First-principles data

Calculations on CH3CH2I/Mo(110) with optB88-vdW//rev-vdW-DF2 (remark: the same calculation in rev-vdW-DF2 missed its lab check on binding energies) yield a harmonic free energy of adsorption at 10 Pa (200 °C) of -0.21 eV, a harmonic free energy of adsorption at 10 Pa (300 °C) of 0.03 eV and a harmonic free energy of adsorption at 10 Pa (400 °C) of 0.27 eV.
With r²SCAN+rVV10//rev-vdW-DF2, we obtain for EtCpH adsorbed on the Ru(10-15) surface (EtCpH: 1-ethylcyclopentadiene) (remark: the same calculation in rev-vdW-DF2 missed its lab check on binding energies) a harmonic free energy of adsorption at 10 Pa (200 °C) of -2.05 eV, a harmonic free energy of adsorption at 10 Pa (300 °C) of -1.76 eV and a harmonic free energy of adsorption at 10 Pa (400 °C) of -1.47 eV.
Calculations on SiBr2I2 adsorbed on the Si-terminated (112) surface of tetragonal MoSi2 with optB88-vdW//rev-vdW-DF2 (remark: the same calculation in rev-vdW-DF2 missed its lab check on binding energies; an adsorbate has partly split) yield a harmonic free energy of adsorption at 10 Pa (200 °C) of -0.67 eV, a harmonic free energy of adsorption at 10 Pa (300 °C) of -0.42 eV and a harmonic free energy of adsorption at 10 Pa (400 °C) of -0.16 eV.